DFT results

Compound	Symmetry	Theory	Result
La2AlGe2 (lanthanum aluminum germanide)	C2/m, #12	r²SCAN	density of states at the Fermi level 0.31 per eV per atom
CaPd2SnSb (calcium palladium tin antimonide)	P4/nmm, #129	r²SCAN	Fermi-level DOS projected onto Ca 3d orbitals (per eV per Ca atom) 0.36; Fermi-level DOS projected onto Pd 4d orbitals (per eV per Pd atom) 0.32; Fermi-level DOS projected onto Sn 5s orbitals (per eV per Sn atom) 0.087; Fermi-level DOS projected onto Sn 5p orbitals (per eV per Sn atom) 0.37; Fermi-level DOS projected onto Sb 5s orbitals (per eV per Sb atom) 0.041; Fermi-level DOS projected onto Sb 5p orbitals (per eV per Sb atom) 0.68
K3(SeO4)F	I4/mcm, #140	r²SCAN	occupation n_2p per F atom 5.9; barycentre of the filled part of the F 2p band referenced to the valence band edge Ev -0.60 eV
La-Y-Ag compound La4YAg	P4/mmm, #123	r²SCAN	nearest-neighbour La–Ag distance 3.30 Å; nearest-neighbour La–Y distance 3.73 Å